- tetragonal Ra(OH)Br·2H2O in P4/nmm: r2SCAN+rVV10 formation energy -1.54 eV/atom
- AmS2O9 in P-1: r2SCAN energy above hull 71 meV/atom, cohesive energy 4.46 eV/atom, density 4.48 g/cm³, formation energy with spin-orbit coupling -1.690 eV/atom
- monoclinic MgTiV(PO4)3 in Cc: r2SCAN+U shifted to the HSE06 gap refractive index at 589 nm (at 52° from c) 1.81, refractive index at 589 nm (along b) 1.82, refractive index at 589 nm (at 17° from a) 1.90
- orthorhombic NaCdIn2 in Cmcm: r2SCAN formation energy -0.18 eV/atom
- hexagonal Y2Zn6Sn3 in P-62m: r2SCAN calculated band gap with spin-orbit coupling 0.00 eV
- orthorhombic ScZnAl in Imma: r2SCAN plasma frequency 4.92 eV, rms Fermi velocity 4.65 ×10⁵ m/s, resistivity times mean free path 10.8 ×10⁻¹⁶ Ω m², lowest plasma frequency 4.80 eV, highest plasma frequency 5.03 eV, resistivity times mean free path along best axis 9.92 ×10⁻¹⁶ Ω m²
- orthorhombic Li2HfSe2S in Immm: r2SCAN electron density of states mass 1.4 m_e, effective density of conduction states at 300 K 4.3e+19 per cm³, distance to the next conduction band 0.72 eV, hole mass 0.35 m_e, hole density of states mass 0.50 m_e, effective density of valence states at 300 K 8.9e+18 per cm³
- tetragonal MnCrN2 in I-42d: r2SCAN colour CIELAB (L*) 76, colour CIELAB (a*) -3, colour CIELAB (b*) 3, colour CIELAB (C*) 4
- Tl2LaNpSe4 in P2/m: r2SCAN+rVV10 shifted to the HSE06 gap refractive index at 589 nm (perpendicular to the ab plane) 2.84, refractive index at 589 nm (along a) 3.03, refractive index at 589 nm (along b) 3.39
- rhombohedral Ca3Ni8In in R3m: r2SCAN log moment slope with log volume 5.16, hydrostatic bulk modulus 112 GPa
- rhombohedral Rb3MnIn3Br8 in R-3m: r2SCAN+U+rVV10 formation energy -1.29 eV/atom
- C20H14O4 in P-1: r2SCAN with spin–orbit coupling valence spin splitting 0.00 meV, valence spin splitting coefficient α 0.00 eV Å, conduction spin splitting 0.00 meV, conduction spin splitting coefficient α 0.00 eV Å
- orthorhombic HfPdAu2 in Pmmn: r2SCAN unscreened plasma energy of free electrons 4.54 eV, least unscreened plasma energy over polarisations 3.52 eV, lowest plasmon 11.11 eV, sunlight absorbed by an opaque piece 47 %, daylight through a 10 nm film 34 %, width of hyperbolic range 0.00 eV
- monoclinic Mn2ZrTe4 in C2/m: r2SCAN+rVV10 log moment slope with log volume 0.21, hydrostatic bulk modulus 46.1 GPa
- orthorhombic Y6Zn2Ga in Immm: r2SCAN formation energy -0.31 eV/atom
- orthorhombic Sc6Zn5Sn in Cmmm: r2SCAN states at the Fermi level per eV per atom of its element (Sc 3d) 1.30, states at the Fermi level per eV per atom of its element (Zn 3d) 0.023, states at the Fermi level per eV per atom of its element (Sn 5s) 0.008, states at the Fermi level per eV per atom of its element (Sn 5p) 0.13
- CsKNaAs in P-3m1: r2SCAN+rVV10 calculated band gap 0.68 eV
- tetragonal BaAg4In4 in P4_2/nmc: r2SCAN plasma frequency 4.48 eV, rms Fermi velocity 6.69 ×10⁵ m/s, resistivity times mean free path 17.7 ×10⁻¹⁶ Ω m², lowest plasma frequency 3.79 eV, highest plasma frequency 4.78 eV, resistivity times mean free path along best axis 15.8 ×10⁻¹⁶ Ω m²
- orthorhombic Ca3Al2N4 in Pnna: r2SCAN electron mass (along b) 0.38 m_e, electron mass (along a) 0.46 m_e, electron mass (along c) 0.53 m_e
- monoclinic RhSnTe in P2_1/c: r2SCAN elastic constant (C46) -21.4 GPa
- monoclinic Li4B2O5 in C2/c: r2SCAN energy above hull 41 meV/atom, cohesive energy 5.42 eV/atom, density 2.22 g/cm³
- Ti2Rh3Ga in P-3m1: r2SCAN states at the Fermi level 0.87 per eV per atom
- orthorhombic NaBaZrF7 in Pnma: r2SCAN nearest neighbours (Zr–F) 2.06 Å, nearest neighbours (Na–F) 2.39 Å, nearest neighbours (Ba–F) 2.72 Å
- triclinic Rb3LiTi7O16 in P1: r2SCAN electron density of states mass 9.8 m_e, effective density of conduction states at 300 K 7.7e+20 per cm³, distance to the next conduction band 0.03 eV, hole mass 1.2 m_e, hole density of states mass 2.6 m_e, effective density of valence states at 300 K 1e+20 per cm³
- monoclinic Ca2YRuO6 in P2_1/c: r2SCAN formation energy -2.73 eV/atom
- rhombohedral Ca3MgSc3Se8 in R-3m: r2SCAN field gradient Vzz (Ca) 0.70 ×10²¹ V/m², field gradient's asymmetry (Ca) 0.67, quadrupole coupling size (Ca) 0.686 MHz, highest NQR line (Ca) 0.140 MHz, field gradient Vzz (Mg) 0.01 ×10²¹ V/m², field gradient Vzz (Sc) 1.15 ×10²¹ V/m²
- tetragonal Y5MgAl4 in P4/mmm: r2SCAN mean Bader charge (Y) 1.30 e, mean Bader charge (Mg) -0.50 e, mean Bader charge (Al) -1.49 e
- monoclinic RbNaRu2O8 in P2/c: r2SCAN quadrupole coupling size (Na) 2.48 MHz, highest NQR line (Na) 1.29 MHz, field gradient Vzz (Ru) -10.9 ×10²¹ V/m², field gradient's asymmetry (Ru) 0.42, quadrupole coupling size (Ru) 122 MHz, highest NQR line (Ru) 35.4 MHz
- orthorhombic La4Pd3Cu in Pmm2: r2SCAN states at the Fermi level per eV per atom of its element (La 5d) 1.14, states at the Fermi level per eV per atom of its element (La 4f) 0.11, states at the Fermi level per eV per atom of its element (Pd 4d) 0.12, states at the Fermi level per eV per atom of its element (Cu 3d) 0.088
- tetragonal Ca2Ag4Zn3In in P-4m2: r2SCAN volume 21.0 Å³/atom
- Ti3IrSe6 in R-3: r2SCAN states at the Fermi level per eV per atom of its element (Ti 3d) 1.21, states at the Fermi level per eV per atom of its element (Ir 5d) 0.80, states at the Fermi level per eV per atom of its element (Se 4p) 0.15
- trigonal V5S6 in P-31c: r2SCAN calculated whole band gap of the insulating spin 0.53 eV